Calculated properties

Formula  Case  Theory  Remark  Surface work function in the presence of the adsorbate [eV]
Ru(0001), with a full layer of H in fcc hollows  intact adsorbed MeNH2, coverage 0.99 per nm²  r²SCAN on r²SCAN+rVV10 geometries  -  4.02
clean TiN(100) surface  intact adsorbed HNEtMe, surface concentration Γ = 0.86 nm⁻²  r²SCAN on r²SCAN+rVV10 geometries  -  2.13
clean Pt(111)  reacted AlEt3 (split into C2H5Al (on Pt) and 2 × C2H5 (on Pt)), surface concentration Γ = 0.94 nm⁻²  r²SCAN on r²SCAN+rVV10 geometries  other products may be lower  4.69
clean Cu(100)  intact adsorbed C2H4, surface concentration Γ = 0.99 nm⁻²  r²SCAN on r²SCAN+rVV10 geometries  -  4.10